DFT results

[DFT (r2SCAN)] monoclinic Gd3 Pb1 Pt2 Y2 (space group C2/m) (remark: the magnetic order is undecided): largest atomic magnetic moment = 7.30 μ_B, μ_0M = 0.00 T, spin polarization ratio at the Fermi energy (absolute value) = 0.0 %, energy of the lowest non-ferromagnetic order relative to the ferromagnetic state = -3 meV per magnetic atom
[DFT (r2SCAN)] monoclinic Ba1 Ge2 K1 O7 Sc1 (space group Cc): volume per atom = 14.4 Å3/atom